Calculated properties

1. HfPtSi in F-43m: DFT (PBE) reciprocal of the direction-averaged inverse hole effective mass 0.427 m_0